When As substituting for Ge (4-fold site) in Ca2Cu4PtGe3 [C222] (1 in 9) is calculated with DFT-HSE06, the electronic DOS in a window of about ±0.4 eV centered on the Fermi energy is 0.314 states/eV per atom.